First-principles data

Calculations on KNaSb₂O₆ (No. 146) with r2SCAN yield an energy of mixing from NaSbO3 and KSbO3 in the R-3 structure of 21.12 meV/atom.